Computed values

1. a Si dangling bond (backed by one Ge, one O and one Si) near the interface of SiO2 on Si0.5Ge0.5(001) strained to Si, 0.7 Å into the Si0.5Ge0.5 from interface 2, total charge +1, reaction: Si-H → bare Si + H in a nearby bond: r2SCAN + harmonic transition-state theory (remark: one path at one site in one model; the products have a lower arrangement; only H's modes are counted; no tunnelling; the same calculation in HSE06 missed its lab check) deuterium kinetic isotope effect (kH/kD) for the backward reaction at 125 °C 1.6, deuterium kinetic isotope effect (kH/kD) for the backward reaction at 400 °C 1.5